Simulation summary

Task: estimate the r2SCAN result for Rb3B6O10Cl [R3m].
Answer: field gradient Vzz (Rb) 4.15 ×10²¹ V/m², field gradient's asymmetry (Rb) 0.06, quadrupole coupling size (Rb) 13.4 MHz, highest NQR line (Rb) 6.71 MHz, field gradient Vzz (Cl) -0.76 ×10²¹ V/m² and field gradient's asymmetry (Cl) 0.00

Q: What does r2SCAN give for Gd3RhAl3Ge2 [P-62m]?
A: The field gradient Vzz (Al) is -3.02 ×10²¹ V/m², the field gradient's asymmetry (Al) is 0.27, the quadrupole coupling size (Al) is 10.7 MHz, the highest NQR line (Al) is 3.16 MHz, the field gradient Vzz (Ge) is -10.6 ×10²¹ V/m² and the field gradient's asymmetry (Ge) is 0.00.

Task: estimate the r2SCAN result for Sc12Co6Ga [Im-3].
Answer: field gradient Vzz (Sc) -1.91 ×10²¹ V/m², field gradient's asymmetry (Sc) 0.93, quadrupole coupling size (Sc) 10.1 MHz, highest NQR line (Sc) 1.97 MHz, field gradient Vzz (Co) 5.41 ×10²¹ V/m² and field gradient's asymmetry (Co) 0.73

Task: estimate the r²SCAN+U+rVV10 result for TlBa2MnCl8 [P-1].
Answer: field gradient Vzz (Mn) -1.52 ×10²¹ V/m², field gradient's asymmetry (Mn) 0.21, quadrupole coupling size (Mn) 12.1 MHz and highest NQR line (Mn) 3.61 MHz